First-principles data

formula; space group; system; theory; remark; result
reaction 55 TiAl(s) + Ti(N(CH3)2)3Cp(g) → 55/2 TiAl2(s) + 3 Ti2N(s) + 23/2 TiH2(s) + 11 TiC(s); -; -; r²SCAN+rVV10//rev-vdW-DF2; this method missed its lab check, putting depositions too far uphill; "electronic energy change of the reaction, ΔE -40.41 eV; reaction free energy at 200 °C with each gas at 1 bar -38.88 eV; reaction free energy at 300 °C with each gas at 1 bar -38.15 eV; reaction free energy at 400 °C with each gas at 1 bar -37.46 eV"
PZT 50/50; R3m; Zr-site Si (Si_Zr); hybrid DFT (HSE06); this charge state isn't settled; "shortest Si–O bond length, q = +2 1.63 angstrom; Si off-site displacement, q = +2 0.70 angstrom; shortest Si–O bond length, q = 0 1.64 angstrom; Si off-site displacement, q = 0 0.57 angstrom; shortest Si–O bond length, q = -2 1.66 angstrom; Si off-site displacement, q = -2 0.77 angstrom"